First-principles data

free-standing HfO$_2$ slab (parent phase: tetragonal P42/nmc, orientation: (100), cation layers: 8), indexed on a 3.6 × 3.6 × 5.2 Å cell, with 1 × (O replaced by 2 F) on each face per 37 Å² cell by r2SCAN+rVV10 (remark: not checked against measurements; it may have no barrier to the lower form; only metastable) → surface stress along the cell's 5.16 Å edge (positive if tensile) 0.81 N/m, surface stress perpendicular to the cell's 5.16 Å edge (positive if tensile) 1.99 N/m, magnitude of the shear surface stress along the cell's 5.16 Å edge 0.96 N/m